UIr3B2 in P6/mmm, #191, (20-21) face
functional: r2SCAN meta-GGA
surface energy σ: 2.0 J m⁻²

Mn4RuGa5 in P4/mmm, #123, (103) face
functional: r2SCAN meta-GGA
surface energy σ: 1.3 J m⁻²

Zr2Ga in I4/mcm, (312) surface
functional: r2SCAN meta-GGA
surface energy σ: 1.9 J m⁻²

TlSn3Te4 in Cmmm, #65, (010) face
functional: r²SCAN+rVV10
surface energy σ: 0.3 J m⁻²

Y4IrTe in Pnma, #62, (101) face
functional: r2SCAN meta-GGA
surface energy σ: 0.8 J m⁻²

Zn3Ta2O8 in C2/c, #15, (22-1) face
functional: r2SCAN meta-GGA
surface energy σ: 0.9 J m⁻²

Ge5Te6 in C2/c, #15, (001) face
functional: r2SCAN meta-GGA
surface energy σ: 0.1 J m⁻²

LaCuAl6 in P4/mmm, #123, (113) face
functional: r2SCAN meta-GGA
surface energy σ: 1.1 J m⁻²

Rb2Te2 in P-62m, #189, (11-20) face
functional: r²SCAN+rVV10
remark: may be polar
surface energy σ: 0.3 J m⁻²

Nd3Rh7Sb4 in C2/m, (20-1) surface
functional: r2SCAN meta-GGA
surface energy σ: 1.2 J m⁻²

CuCdGaS3 in Cc, #9, (11-1) face
functional: r²SCAN+rVV10
surface energy σ: 0.7 J m⁻²

Al2CS in I-42d, #122, (102) face
functional: r2SCAN meta-GGA
surface energy σ: 1.7 J m⁻²

BaLaCuSe3 in Pnma, #62, (001) face
functional: r²SCAN+rVV10
surface energy σ: 0.7 J m⁻²

Cu2CdGeTe3Se in Cm, (100) surface
functional: r2SCAN meta-GGA
remark: may be polar
surface energy σ: 0.4 J m⁻²

Ti3ZnO in Pm-3m, #221, (100) face
functional: DFT (PBEsol)
surface energy σ: 1.7 J m⁻²

Ba2InSbSe5 in Cmc21, (021) surface
functional: r2SCAN meta-GGA
remark: may be polar
surface energy σ: 0.5 J m⁻²

ErCdGa in P-62m, #189, (20-21) face
functional: r2SCAN meta-GGA
surface energy σ: 1.3 J m⁻²

Ag2Te3 in Fdd2, (120) surface
functional: r²SCAN+rVV10
remark: perhaps lowered by a distortion
surface energy σ: 0.3 J m⁻²

Y10In3Bi3 in P-62m, (0001) surface
functional: DFT (PBEsol)
surface energy σ: 0.9 J m⁻²

Y3AsSe2 in C2/m, #12, (131) face
functional: r2SCAN meta-GGA
surface energy σ: 0.7 J m⁻²

Zr2GeTe in P63/mmc, (0001) surface
functional: r²SCAN+rVV10
surface energy σ: 1.4 J m⁻²

stannite Cu2HgSiTe4 in I-42m, #121, (001) face
functional: r2SCAN meta-GGA
surface energy σ: 0.3 J m⁻²

Y5In2O2 in Imma, #74, (121) face
functional: r2SCAN meta-GGA
surface energy σ: 1.0 J m⁻²

SrGeTeO6 in P312, #149, (11-22) face
functional: r2SCAN meta-GGA
surface energy σ: 1.0 J m⁻²

Ac3SnSe2 in P-3m1, #164, (0001) face
functional: r²SCAN+rVV10
surface energy σ: 0.9 J m⁻²

Sc2AgSi2 in P4/mbm, (201) surface
functional: r²SCAN+rVV10
surface energy σ: 1.5 J m⁻²

CuZn2GaS4 in I-42m, #121, (001) face
functional: r2SCAN meta-GGA
surface energy σ: 0.8 J m⁻²

Lu2Pd3Ga in P-3m1, (10-13) surface
functional: r2SCAN meta-GGA
surface energy σ: 1.1 J m⁻²

InAl7N8 in Cm, (001) surface
functional: r2SCAN meta-GGA
surface energy σ: 2.1 J m⁻²

Pr3Hg8 in R-3m, #166, (0001) face
functional: r2SCAN meta-GGA
surface energy σ: 0.7 J m⁻²

Sc2SnP in P63/mmc, #194, (21-30) face
functional: r2SCAN meta-GGA
surface energy σ: 1.1 J m⁻²

GdFeO3-type BiRhO3, (100) face
functional: r²SCAN+rVV10
surface energy σ: 1.3 J m⁻²